Within DFT-PBE, aluminum incorporated on the boron sublattice in LiB₂C₄ (Cmmm) (1 out of 8) is found to have an average DOS within approximately ±0.4 eV of the Fermi level of 0.154 states/eV per atom. rock-salt indium(III) antimonide (Fm3̄m) was studied in DFT-PBE (remark: doubtful), where its average DOS within approximately ±0.4 eV of the Fermi level equals 0.573 states/eV per atom. Within DFT-r2SCAN, a neutral titanium vacancy defect in Ti₂NbTa₂C₅ (C2/m) (30-atom host supercell) is found to have an average DOS within approximately ±0.4 eV of the Fermi level of 0.238 states/eV per atom. Ge substituting for Bi in NaBi (P4/mmm) (25% Ge) was studied in DFT-PBE, where its average DOS within approximately ±0.4 eV of the Fermi level equals 0.344 states/eV per atom. Within optB86b-vdW, NbSn₂S₄Se₂ (P3m1) is found to have an average DOS within approximately ±0.4 eV of the Fermi level of 0.259 states/eV per atom. Within DFT-PBEsol, Au₂AgSn (Fm3̄m) is found to have an average DOS within approximately ±0.4 eV of the Fermi level of 0.241 states/eV per atom. Within optB86b-vdW, Al substituting for Ta in TaSiCSn (Pmm2) (12.5% Al) is found to have an average DOS within approximately ±0.4 eV of the Fermi level of 0.452 states/eV per atom. Within rev-vdW-DF2, W₂SeTe₃ (Pm) is found to have an average DOS within approximately ±0.4 eV of the Fermi level of 0.263 states/eV per atom. Gallium incorporated on the silicon sublattice (site 1 of 7) in SnSi₇ (P3m1) (1 out of 28) was studied in DFT-r2SCAN, where its average DOS within approximately ±0.4 eV of the Fermi level equals 0.083 states/eV per atom. Nb substituting for Ti in TiMoN2 (P-6m2) (25% Nb) was studied in DFT (LDA), where its average DOS within approximately ±0.4 eV of the Fermi level equals 0.264 states/eV per atom. Selenium incorporated on the sulfur sublattice in HfSTe (P6̄m2) (1 out of 8) was studied in DFT (LDA), where its average DOS within approximately ±0.4 eV of the Fermi level equals 0.563 states/eV per atom. Nitrogen incorporated on the carbon sublattice in Si₄CGe₃ (P1) (1 out of 4) was studied in DFT-PBE, where its average DOS within approximately ±0.4 eV of the Fermi level equals 0.128 states/eV per atom. Pb substituting for Al (site 1 of 5) in WMoAl10 (P312) (3.33% Pb) was studied in DFT-PBE, where its average DOS within approximately ±0.4 eV of the Fermi level equals 0.215 states/eV per atom. CaZn₃Cu₂ (Cmmm) was studied in DFT (LDA), where its average DOS within approximately ±0.4 eV of the Fermi level equals 0.395 states/eV per atom. ZrMoSe₂Te₂ (P3m1) was studied in DFT (LDA), where its average DOS within approximately ±0.4 eV of the Fermi level equals 0.448 states/eV per atom. Palladium incorporated on the nickel sublattice (site 4 of 4) in PtNi₇ (C2/m) (doped with 14.3% palladium) was studied in AM05, where its average DOS within approximately ±0.4 eV of the Fermi level equals 1.510 states/eV per atom, its degree of spin polarisation around EF equals -58.26 %, its total magnetic moment per cell equals 4.671 μB and its maximum site-projected spin moment equals 0.744 μB. Within DFT-PBEsol, a neutral scandium vacancy defect in ScAuGe (P6₃mc) (36-atom host supercell) is found to have an average DOS within approximately ±0.4 eV of the Fermi level of 0.256 states/eV per atom. Within DFT-PBEsol, gallium incorporated on the silicon sublattice (site 2 of 3) in Pt₂Pd₂GeSi₃ (Pm) (doped with 8.33% gallium) is found to have an average DOS within approximately ±0.4 eV of the Fermi level of 0.255 states/eV per atom. Within DFT-PBE, neutral antisite bismuth on the nickel sublattice (next to 3 Au, 3 Bi, 2 In and 3 Ni) in Ni₂AuInBi (P3m1) (30-atom host supercell) is found to have an average DOS within approximately ±0.4 eV of the Fermi level of 0.458 states/eV per atom. Al substituting for Si (next to 1 Ge and 3 Si) in Si2CGe (R3m) (1 in 14) was studied in DFT-r2SCAN, where its average DOS within approximately ±0.4 eV of the Fermi level equals 0.130 states/eV per atom. Germanium incorporated on the indium sublattice in AgCuIn₄ (I422) (doped with 25% germanium) was studied in DFT (LDA), where its average DOS within approximately ±0.4 eV of the Fermi level equals 0.322 states/eV per atom. Sulfur incorporated on the nitrogen sublattice (site 1 of 2) in Hf₂CN (P2/m) (1 out of 6) was studied in SCAN, where its average DOS within approximately ±0.4 eV of the Fermi level equals 0.241 states/eV per atom. Within DFT-PBEsol, Au2PdSn3 (P-3m1) is found to have an average DOS within approximately ±0.4 eV of the Fermi level of 0.377 states/eV per atom. Within DFT-PBEsol, arsenic incorporated on the germanium sublattice in Cr3Si-type V₃Ge (doped with 12.5% arsenic) (remark: doubtful) is found to have an average DOS within approximately ±0.4 eV of the Fermi level of 1.083 states/eV per atom. MoReS2Se2 (P1) was studied in rev-vdW-DF2 (remark: doubtful: the cell's symmetry or starting geometry may have kept it from a lower structure), where its average DOS within approximately ±0.4 eV of the Fermi level equals 0.401 states/eV per atom. Neutral antisite mercury on the manganese sublattice in HgMnO₃ (Pm3̄m) (40-atom host supercell) was studied in DFT (LDA) (remark: doubtful), where its average DOS within approximately ±0.4 eV of the Fermi level equals 0.459 states/eV per atom and its degree of spin polarisation around EF equals 59.26 %. Palladium incorporated on the rhodium sublattice in Zr₂Rh (I4/mcm) (1 out of 8) was studied in DFT-r2SCAN, where its average DOS within approximately ±0.4 eV of the Fermi level equals 1.201 states/eV per atom. As substituting for P (next to 2 Mo and 4 Ta) in Ta2WMoP4 (Cm) (8.33% As) was studied in DFT-PBE, where its average DOS within approximately ±0.4 eV of the Fermi level equals 0.411 states/eV per atom. In the lab, MnAlGe (P4/nmm) shows an ordered moment of 1.7 μB (Cu2Sb type, for Mn, M(I) site). Within DFT-PBE, Cu2Sb-type MnAlGe (P4/nmm) is found to have an average DOS within approximately ±0.4 eV of the Fermi level of 0.492 states/eV per atom, a degree of spin polarisation around EF of -31.41 % and a maximum site-projected spin moment of 1.806 μB. Neutral antisite tellurium on the niobium sublattice (next to 2 Se and 4 Te) in NbSeTe (Cm) (27-atom host supercell) was studied in DFT-PBE, where its average DOS within approximately ±0.4 eV of the Fermi level equals 0.471 states/eV per atom. Within DFT-r2SCAN, TaWS₃Se (P3m1) (remark: doubtful) is found to have an average DOS within approximately ±0.4 eV of the Fermi level of 0.333 states/eV per atom. Within DFT-r2SCAN, AlRu (R3̄m) is found to have an average DOS within approximately ±0.4 eV of the Fermi level of 0.697 states/eV per atom.